{"compound": "MnCa₄O₅", "space_group": "C2/m, no. 12", "method": "r2SCAN+U", "shear modulus G [GPa]": 76, "Young's modulus E [GPa]": 190}